Computed values

Calculations on Zr3PdZn2 in P4/mmm, no. 123 with r²SCAN yield a Zr 4d electron count per atom (filled states) of 3.3, a mean energy of the filled zirconium 4d states measured from the Fermi level of -2.00 eV, a Pd 4d electron count per atom (filled states) of 9.2, a mean energy of the filled palladium 4d states measured from the Fermi level of -3.85 eV, a Zn 3d electron count per atom (filled states) of 9.9 and a mean energy of the filled zinc 3d states measured from the Fermi level of -7.41 eV.
Calculations on C8H12N2O5 in P-1, no. 2 with r2SCAN+rVV10 yield a calculated bandgap energy of 4.75 eV.
With r²SCAN, we obtain for Hf4C2BiP in P-6m2, no. 187 an incompressibility of 155 GPa.
With r2SCAN+rVV10, we obtain for SrAl4Te7 in Pmn2_1, no. 31 a VB1–VB2 splitting of 0.00 eV.
With r²SCAN, we obtain for CaRhPtGa2 in I-4m2 an absorptive part of the interband relative permittivity at 0.5 eV of 55, an absorptive part of the interband relative permittivity at 0.75 eV of 29, an absorptive part of the interband relative permittivity at 1 eV of 19, an absorptive part of the interband relative permittivity at 1.25 eV of 23, an absorptive part of the interband relative permittivity at 1.5 eV of 23 and an absorptive part of the interband relative permittivity at 2 eV of 19.
With r²SCAN, we obtain for FePd5Au2 in I4/mmm, no. 139 a real part ε_1 of the complex permittivity for 633 nm light of -10 and an optical dielectric constant (imaginary part, 633 nm) of 19.
Calculations on ZrGeSeS3 in Cmc2_1, no. 36 with r2SCAN with spin–orbit coupling yield a valence-band spin splitting of 21 meV, a VB spin-splitting coefficient α of 0.23 eV Å and an energy separation of the spin-split conduction bands of 0.00 meV.
Calculations on Ti3Ir4Zn in Pmma, no. 51 with r²SCAN yield an atomic volume of 14.6 A^3/atom.
Calculations on Mg2Pd5Au5 in C2/m, no. 12 with r²SCAN yield an incompressibility of 148 GPa.
With r2SCAN+rVV10, we obtain for HgGaSeCl in P3m1, no. 156 an atomic volume of 27.7 A^3/atom.
Calculations on Co2ZnSi in Fm-3m with r²SCAN yield an average cobalt spin moment with its induced spin polarisation included of 0.49 μB.
With r2SCAN with spin–orbit coupling, we obtain for C14H14N4O3 in P-1, no. 2 a valence-band spin splitting of 0.00 meV, a VB spin-splitting coefficient α of 0.00 eV Å, an energy separation of the spin-split conduction bands of 0.00 meV and a linear spin-splitting coefficient of the conduction band of 0.00 eV Å.